Calculated properties

- La2OS2 (space group Cmc21), (010) surface, 15.3 Å film: DFT (r2SCAN) IP 4.88 eV
- ZnAs2 (space group P4_32_12), (001) face, thickness t = 14.5 Å: DFT (r2SCAN) IP 4.95 eV
- Ge2PtSe2Te2 (space group C2/m), 2D sheet, number of layers: 1: rVV10 IP 5.60 eV
- Ba2HfS2Se2 (space group I4/mmm), (100) face, thickness t = 12.3 Å: sX-LDA IP 4.89 eV
- CaTiF6 (space group Fm-3m), (001) face, thickness t = 12.3 Å: BEEF-vdW IP 9.56 eV
- MgZn2O3 (space group Pmn2_1), (010) face, thickness t = 9.6 Å: hybrid DFT (HSE06) IP 6.08 eV
- SnPtO4 (space group C2/m), 2D sheet, number of layers: 1: optB86b-vdW IP 7.44 eV
- Mg2AgGaS4 (space group I-42m), (100) face, thickness t = 8.5 Å: DFT-LDA IP 6.20 eV
- CuAlSeTe (space group Cc), (010) face, thickness t = 16.3 Å: mTASK IP 5.06 eV
- KLiPdCl6 (space group P312), (11-20) surface, 9.4 Å film: DFT (r2SCAN) IP 7.49 eV
- Hg2Zn2S3Se (space group Cm), (010) face, thickness t = 6.0 Å: DFT (r2SCAN) IP 6.11 eV
- Pb4GeTe5 (space group R-3m), (11-20) face, thickness t = 4.5 Å: hybrid DFT (HSE06) IP 4.96 eV